Computed values

α-Al<sub>2</sub>O<sub>3</sub>, complex formed by Y replacing Al and Ge replacing Al (Y<sub>Al</sub>–Ge<sub>Al</sub>), charge -1, atom: O with 2 Al at 1.80 to 1.92 Å, 1 Y at 2.05 Å and 1 Ge at 2.16 Å, 2.0 Å from the defect by PBEsol ΔSCF on r²SCAN geometries (remark: such values missed their lab check) => core-level O 1s binding-energy shift (relative to the perfect crystal) -1.32 eV
amorphous oxide with a metal composition of In:Ga:Zn = 2:3:1, O atom (neighbours Ga at 1.83 Å (which has 4 O), In at 2.07 Å (6 O), In at 2.19 Å (5 O)), defect-free, quenched sample 6 by r²SCAN ΔSCF (remark: not checked against measurements; a learned potential made the glass) => core-level O 1s binding-energy shift (relative to its element's mean in the defect-free film) -0.02 eV
Ga<sub>2</sub>O<sub>3</sub> in the amorphous phase, O atom (neighbours Ga at 1.75 Å (which has 4 O), Ga at 1.82 Å (3 O); 2.9 Å from the defect) at an O vacancy holding one H (charge -1; as H on metal; the missing O was bonded to 3 Ga; nearest metals Ga at 1.9 Å, Ga at 1.9 Å, Ga at 2.0 Å, Ga at 2.6 Å and Ga at 3.2 Å) by LAK ΔSCF on r²SCAN geometries (remark: not checked against measurements; a learned potential made the glass; metals trap two of the electrons; without the cell's charged background, about 0.2 eV higher per unit of positive charge) => core-level O 1s binding-energy shift (relative to its element's mean in the defect-free film) -0.84 eV
rhombohedral LaAlO3 (R-3c), Mg on Al's site next to a vacancy of Al, charge -2, atom: O with 1 O at 1.49 Å and 3 La at 2.32 to 3.21 Å, 1.6 Å from the defect by r²SCAN ΔSCF (remark: such values missed their lab check) => core-level O 1s binding-energy shift (relative to the perfect crystal) 1.55 eV, initial-state part of the O 1s shift (relative to the perfect crystal) 1.80 eV, final-state (screening) part of the O 1s shift (relative to the perfect crystal) -0.25 eV
amorphous GaZnO_x (Ga/Zn = 1/5), O atom (of a hydroxyl; neighbours Ga at 1.85 Å (which has 4 O), Zn at 1.93 Å (4 O); H at 1.012 Å; 1.01 Å from the defect) at interstitial H (charge -1; as a hydroxyl; nearest metals Ga at 2.2 Å, Ga at 2.5 Å, Zn at 2.6 Å, Zn at 2.6 Å and Zn at 2.9 Å) by LAK ΔSCF on r²SCAN geometries (remark: a learned potential made the glass; it may ionize in a larger cell; metals trap two of the electrons, and in HSE06 such forms are almost never as stable as charge +1; without the cell's charged background, about 0.2 eV higher per unit of positive charge) => core-level O 1s binding-energy shift (relative to its element's mean in the defect-free film) 1.24 eV
zinc-blende GaP (F-43m), complex formed by O replacing P and N replacing P (O<sub>P</sub>–N<sub>P</sub>), charge -1, atom: O with 3 Ga at 1.93 to 2.02 Å, part of the defect by PBEsol ΔSCF on r²SCAN geometries (remark: such values missed their lab check; one k-point can split like atoms by about 0.3 eV) => core-level O 1s binding-energy shift (relative to O on P's site at charge +1) -0.99 eV
amorphous In-Ga-Zn oxide (In:Ga:Zn = 3:2:1), O atom (of a hydroxyl; neighbours Ga at 2.04 Å (which has 5 O), In at 2.22 Å (6 O), In at 2.41 Å (6 O); H at 0.972 Å; 0.97 Å from the defect) at interstitial H (charge +1; as a hydroxyl; nearest metals Ga at 2.5 Å, In at 2.6 Å, In at 2.8 Å, In at 3.1 Å and In at 3.3 Å) by HSE06 ΔSCF on r²SCAN geometries (remark: a learned potential made the glass; without the cell's charged background, about 0.2 eV higher per unit of positive charge) => core-level O 1s binding-energy shift (relative to its element's mean in the defect-free film) 1.83 eV
alpha-quartz SiO2 (P3221), B on Si's site next to Mg on Si's site, charge -1, atom: O with 1 O at 1.57 Å, 1 Si at 1.82 Å and 1 Mg at 1.92 Å, part of the defect by HSE06 ΔSCF on r²SCAN geometries (remark: such values missed their lab check) => core-level O 1s binding-energy shift (relative to the perfect crystal) -0.47 eV
cubic Y<sub>2</sub>O<sub>3</sub>, complex formed by the O self-interstitial and Ge replacing Y (O<sub>i</sub>–Ge<sub>Y</sub>), charge +1, on the Y site with 6 O at 2.25 to 2.33 Å, atom: O with 1 O at 1.48 Å, 1 Ge at 1.92 Å and 2 Y at 2.48 to 2.69 Å, part of the defect by r²SCAN ΔSCF (remark: such values missed their lab check) => core-level O 1s binding-energy shift (relative to the perfect crystal) 3.44 eV, initial-state part of the O 1s shift (relative to the perfect crystal) 3.40 eV, final-state (screening) part of the O 1s shift (relative to the perfect crystal) 0.04 eV
amorphous HfO2 on monolayer WSe2, O atom (bonded to 3 Hf at 2.03 to 2.24 Å; 2.1 Å from the defect's centre; 1.3 Å into the amorphous HfO2 from the interface) at an O vacancy (charge 0; 1.5 Å into the amorphous HfO2 from the interface) in a stack by r²SCAN ΔSCF on HSE06+D3(BJ) geometries (remark: atoms' shifts narrowly missed their lab check; one small model of the interface) => core-level O 1s binding-energy shift (relative to the mean line inside the amorphous HfO2 without the defect) -0.68 eV
Al2O3 on As-terminated In0.5Ga0.5As(001), O atom (bonded to 3 Al at 1.84 to 1.89 Å; 2.5 Å from the defect's centre; 3.4 Å into the amorphous Al2O3 from the interface) at an O vacancy (charge 0; 1.0 Å into the amorphous Al2O3 from the interface) in a stack by HSE06 ΔSCF (remark: atoms' shifts narrowly missed their lab check; one small model of the interface; the alloy is an ordered stand-in; includes a wider rearrangement of the stack) => core-level O 1s binding-energy shift (relative to the mean line inside the amorphous Al2O3 without the defect) 0.28 eV
ordered Hf<sub>0.5</sub>Zr<sub>0.5</sub>O<sub>2</sub> (Pc), complex formed by Si replacing Hf and Mg replacing Hf (Si<sub>Hf</sub>–Mg<sub>Hf</sub>), polar orthorhombic phase, Hf and Zr in alternate (001) planes, charge -2, atom: O with 1 Si at 1.69 Å, 2 Zr at 2.15 to 2.33 Å and 1 Mg at 2.19 Å, 1.7 Å from the defect by r²SCAN ΔSCF (remark: such values missed their lab check) => core-level O 1s binding-energy shift (relative to the same site in the perfect crystal) 1.06 eV, core-level O 1s binding-energy shift (relative to the mean over O's sites in the perfect crystal) 0.84 eV, initial-state part of the O 1s shift (relative to the same site in the perfect crystal) 0.50 eV, final-state (screening) part of the O 1s shift (relative to the same site in the perfect crystal) 0.56 eV
amorphous InGaO_x (In/Ga = 1/2), O atom (neighbours Ga at 1.87 Å (which has 4 O), In at 2.11 Å (5 O), In at 2.19 Å (6 O); 2.53 Å from the defect) at an O vacancy (charge +2; the missing O was bonded to 3 Ga; nearest metals Ga at 1.9 Å, Ga at 2.2 Å, Ga at 2.6 Å, In at 2.8 Å and Ga at 3.1 Å) by r²SCAN ΔSCF (remark: not checked against measurements; a learned potential made the glass; includes a lasting rearrangement of the glass; without the cell's charged background, about 0.2 eV higher per unit of positive charge) => core-level O 1s binding-energy shift (relative to its element's mean in the defect-free film) 0.30 eV
amorphous InZnO_x (In/Zn = 2/1), O atom (neighbours Zn at 2.05 Å (which has 5 O), In at 2.07 Å (5 O), In at 2.20 Å (5 O), In at 2.38 Å (6 O); 3.78 Å from the defect) at an O vacancy (charge 0; the missing O was bonded to 3 In and 1 Zn; nearest metals Zn at 1.8 Å, In at 1.8 Å, In at 2.5 Å, In at 2.7 Å and Zn at 3.8 Å) by HSE06 ΔSCF on r²SCAN geometries (remark: not checked against measurements; a learned potential made the glass) => core-level O 1s binding-energy shift (relative to its element's mean in the defect-free film) 0.16 eV
amorphous InGaZnO<sub>4</sub> with an amorphous SiO<sub>2</sub> overlayer (model #2), O atom (bonded to 1 Al at 1.76 Å and 2 Zn at 1.91 to 1.95 Å; bonded to the added Al; 5.5 Å into the amorphous InGaZnO4 from the other interface) at Al on Ga's site with added H (charge +1; 6.3 Å into the amorphous InGaZnO4 from the interface) in a stack by r²SCAN ΔSCF on HSE06 geometries (remark: atoms' shifts narrowly missed their lab check; one small model of the interface; includes a wider rearrangement of the stack) => core-level O 1s binding-energy shift (relative to the mean line inside the amorphous InGaZnO4 without the defect) 0.29 eV
amorphous GaZnO_x (Ga/Zn = 1/2), O atom (neighbours Ga at 1.78 Å (which has 4 O), Zn at 1.91 Å (4 O), Zn at 1.94 Å (5 O); 3.29 Å from the defect) at an O vacancy holding one H (charge -1; as H on metal; the missing O was bonded to 2 Ga and 1 Zn; nearest metals Zn at 1.8 Å, Ga at 1.9 Å, Ga at 2.1 Å, Zn at 2.7 Å and Ga at 3.4 Å) by r²SCAN ΔSCF (remark: not checked against measurements; a learned potential made the glass; metals trap two of the electrons, and in HSE06 such forms are almost never as stable as charge +1; without the cell's charged background, about 0.2 eV higher per unit of positive charge) => core-level O 1s binding-energy shift (relative to its element's mean in the defect-free film) -0.45 eV
amorphous oxide with a metal composition of In:Ga:Zn = 1:4:1, O atom (neighbours Ga at 1.92 Å (which has 4 O), Zn at 1.95 Å (4 O), Ga at 2.00 Å (5 O), Ga at 2.01 Å (4 O); 2.87 Å from the defect) at an O vacancy (charge 0; the missing O was bonded to 2 Ga; nearest metals Ga at 1.7 Å, Ga at 1.7 Å, Zn at 2.7 Å, Ga at 2.9 Å and Zn at 3.1 Å) by HSE06 ΔSCF on r²SCAN geometries (remark: not checked against measurements; a learned potential made the glass) => core-level O 1s binding-energy shift (relative to its element's mean in the defect-free film) 0.58 eV
amorphous oxide with a metal composition of In:Ga:Zn = 1:3:2, O atom (of a hydroxyl; neighbours Zn at 2.01 Å (which has 4 O), In at 2.21 Å (5 O), Zn at 2.23 Å (4 O); H at 0.971 Å; 0.97 Å from the defect) at interstitial H (charge +1; as a hydroxyl; nearest metals Zn at 2.4 Å, In at 2.5 Å, Zn at 2.6 Å, Ga at 2.8 Å and Zn at 3.5 Å) by LAK ΔSCF on r²SCAN geometries (remark: a learned potential made the glass; without the cell's charged background, about 0.2 eV higher per unit of positive charge) => core-level O 1s binding-energy shift (relative to its element's mean in the defect-free film) 1.59 eV
bare Al(111), O atom (bonded to 3 Al of the surface; one of 2 alike) of the adsorbed product of the step O2 → O* + O* (O2 dissociates at its O-O bond), coverage 0.91 per nm² by PBEsol ΔSCF on r²SCAN+rVV10 geometries (remark: not checked against measurements; the product may have lower forms) => core-level O 1s binding-energy shift (relative to O bonded to 2 H in gaseous H2O, after adding the adsorbate-free surface's work function) -4.68 eV
fluorinated monoclinic HfO<sub>2</sub>(001) surface with 7.6 bridging F atoms per nm², O atom (bonded to C, and to Hf of the surface; accepting an H bond from O) of intact adsorbed acetylacetone (enol), coverage 0.95 per nm² by HSE06 ΔSCF on r²SCAN+rVV10 geometries (remark: not checked against measurements; one of several forms of this termination; the surface is metastable, as it has a lower form) => core-level O 1s binding-energy shift (relative to O bonded to C in gaseous Hacac) 1.12 eV
amorphous SiO<sub>2</sub> with an amorphous ZrO<sub>2</sub> overlayer, O atom (bonded to 2 Si at 1.62 to 1.63 Å and 1 Zr at 2.73 Å; 3.8 Å from the defect's centre; 0.7 Å into the amorphous SiO2 from the interface) at interstitial H (charge -1; 0.4 Å into the amorphous SiO2 from the interface) in a stack by HSE06 ΔSCF (remark: atoms' shifts narrowly missed their lab check; one small model of the interface; includes a wider rearrangement of the stack) => core-level O 1s binding-energy shift (relative to the same atom without the defect) -0.74 eV
amorphous GaZnO_x (Ga/Zn = 2/1), O atom (of those within 4 Å) whose 1s level changes most at an O vacancy (charge +2) by r²SCAN ΔSCF (remark: not checked against measurements; a learned potential made the glass; without the cell's charged background, about 0.2 eV higher per unit of positive charge; some sites include a lasting rearrangement of the glass) => core-level O 1s binding-energy shift (relative to its element's mean in the defect-free film, mean over the 3 sites where it's bonded to 3 Ga and 1 Zn) 0.51 eV, core-level O 1s binding-energy shift (relative to its element's mean in the defect-free film, mean over the 3 sites where it's bonded to 1 Ga and 3 Zn) 0.33 eV
In<sub>2</sub>O<sub>3</sub> in the amorphous phase, O atom (neighbours In at 2.08 Å (which has 5 O), In at 2.12 Å (3 O), In at 2.15 Å (6 O); 2.79 Å from the defect) at an O vacancy (charge 0; the missing O was bonded to 3 In; nearest metals In at 1.8 Å, In at 2.0 Å, In at 2.6 Å, In at 3.5 Å and In at 3.8 Å) by LAK ΔSCF on r²SCAN geometries (remark: not checked against measurements; a learned potential made the glass; the structure isn't a minimum in HSE06) => core-level O 1s binding-energy shift (relative to its element's mean in the defect-free film) -0.31 eV
zinc-blende BN, complex formed by S replacing N and O replacing N (S<sub>N</sub>–O<sub>N</sub>), charge 0, atom: O with 3 B at 1.46 to 1.58 Å, part of the defect by HSE06 ΔSCF on r²SCAN geometries (remark: such values missed their lab check) => core-level O 1s binding-energy shift (relative to O on N's site at charge +1) -2.48 eV
amorphous oxide with a metal composition of In:Ga:Zn = 3:1:1, O atom (neighbours In at 2.14 Å (which has 4 O), In at 2.14 Å (4 O), In at 2.17 Å (6 O), Zn at 2.19 Å (4 O); 1.96 Å from the defect) at an O vacancy holding one H (charge -1; as H on metal; the missing O was bonded to 3 In and 1 Zn; nearest metals In at 2.0 Å, Zn at 2.2 Å, In at 2.3 Å, In at 2.3 Å and Ga at 3.0 Å) by r²SCAN ΔSCF (remark: not checked against measurements; a learned potential made the glass; it may ionize in a larger cell; metals trap two of the electrons, and in HSE06 such forms are almost never as stable as charge +1; includes a lasting rearrangement of the glass; without the cell's charged background, about 0.2 eV higher per unit of positive charge) => core-level O 1s binding-energy shift (relative to its element's mean in the defect-free film) -0.31 eV
amorphous oxide with a metal composition of In:Ga:Zn = 2:1:2, O atom (of a hydroxyl; neighbours Ga at 1.96 Å (which has 5 O), In at 2.26 Å (6 O), In at 2.26 Å (6 O); H at 1.004 Å; 1.0 Å from the defect) at interstitial H (charge +1; as a hydroxyl; nearest metals Ga at 2.5 Å, Ga at 2.5 Å, Zn at 2.6 Å, In at 2.7 Å and In at 2.7 Å) by r²SCAN ΔSCF (remark: a learned potential made the glass; includes a lasting rearrangement of the glass; without the cell's charged background, about 0.2 eV higher per unit of positive charge) => core-level O 1s binding-energy shift (relative to its element's mean in the defect-free film) 1.67 eV
amorphous InZnO_x (In/Zn = 1/5), O atom (neighbours Zn at 1.90 Å (which has 4 O), Zn at 1.93 Å (4 O), Zn at 2.02 Å (4 O), Zn at 2.15 Å (5 O); 2.83 Å from the defect) at interstitial H (charge -1; as H on metal; nearest metals Zn at 1.6 Å, Zn at 1.8 Å, Zn at 2.2 Å, Zn at 3.3 Å and Zn at 3.3 Å) by LAK ΔSCF on r²SCAN geometries (remark: not checked against measurements; a learned potential made the glass; usually not the lowest form at this charge; includes a lasting rearrangement of the glass; without the cell's charged background, about 0.2 eV higher per unit of positive charge) => core-level O 1s binding-energy shift (relative to its element's mean in the defect-free film) -0.47 eV
amorphous oxide with a metal composition of In:Ga:Zn = 1:3:6, O atom (neighbours Ga at 1.90 Å (which has 5 O), Zn at 1.91 Å (3 O), Zn at 2.08 Å (5 O), In at 2.63 Å (7 O); 2.97 Å from the defect) at interstitial H (charge -1; as H on metal; nearest metals Zn at 1.6 Å, Zn at 1.8 Å, Ga at 2.5 Å, Zn at 3.1 Å and In at 3.2 Å) by LAK ΔSCF on r²SCAN geometries (remark: not checked against measurements; a learned potential made the glass; usually not the lowest form at this charge; without the cell's charged background, about 0.2 eV higher per unit of positive charge) => core-level O 1s binding-energy shift (relative to its element's mean in the defect-free film) -0.78 eV
pristine (0001) facet of hexagonal-phase La<sub>2</sub>O<sub>3</sub>, surface O atom (bonded to 4 La; 0.8 Å below the adsorbate-free surface's top heavy atom) beside reacted XeF2 (split into Xe (on La) and 2 × F (on La)), coverage 0.83 per nm² by r²SCAN ΔSCF on r²SCAN+rVV10 geometries (remark: its lab check passed, but had no case like this; the substrate's O line converged slowly; other products may be lower; a little less sure, as it converged slowly) => core-level O 1s binding-energy shift (relative to the substrate's own line) 0.14 eV, final-state (screening) part of the O 1s shift (relative to the substrate's own line) 0.18 eV
adsorbate-free Pt (111) facet, O atom (in Cl3MoO; bonded to Mo) of the adsorbed product of the step MoOCl4 → MoOCl3* + Cl*, coverage 0.94 per nm² by r²SCAN ΔSCF on r²SCAN+rVV10 geometries (remark: not checked against measurements; the program warned about the relaxation's electronic state; the product may have lower forms) => core-level O 1s binding-energy shift (relative to O bonded to Mo in gaseous MoOCl4, after adding the adsorbate-free surface's work function) -3.19 eV, initial-state part of the O 1s shift (relative to O bonded to Mo in gaseous MoOCl4, after adding the adsorbate-free surface's work function) -0.83 eV, final-state (screening) part of the O 1s shift (relative to O bonded to Mo in gaseous MoOCl4, after adding the adsorbate-free surface's work function) -2.36 eV
Si<sub>0.5</sub>Ge<sub>0.5</sub>(001)/SiO<sub>2</sub> heterostructure with the Si<sub>0.5</sub>Ge<sub>0.5</sub> epitaxially strained to Si, O atom (bonded to 2 Si at 1.62 to 1.64 Å with an angle of 138°; 2.5 Å from the defect's centre; 0.8 Å into the Si0.5Ge0.5 from the interface) at interstitial H (charge -1; 1.0 Å into the amorphous SiO2 from the interface) in a stack by HSE06 ΔSCF (remark: atoms' shifts narrowly missed their lab check; one small model of the interface; the alloy is an ordered stand-in; includes a wider rearrangement of the stack; atoms move off their sites) => core-level O 1s binding-energy shift (relative to the same atom without the defect) -0.35 eV
amorphous SiO<sub>2</sub> capacitor with Ru(0001) electrodes and 1.1 excess O atoms per nm², O atom (bonded to 1 Si at 1.61 Å and 1 Ru at 2.04 Å with an angle of 146°; 2.1 Å from the defect's centre; 2.0 Å into the amorphous SiO2 from the electrode's outer plane) at an O vacancy (3.8 Å into the amorphous SiO2 from the electrode's outer plane) in a stack by PBEsol ΔSCF on r²SCAN geometries (remark: atoms' shifts narrowly missed their lab check; one small model of the interface) => core-level O 1s binding-energy shift (relative to the same atom without the defect) -0.71 eV, initial-state part of the O 1s shift (relative to the same atom without the defect) -0.65 eV, final-state (screening) part of the O 1s shift (relative to the same atom without the defect) -0.06 eV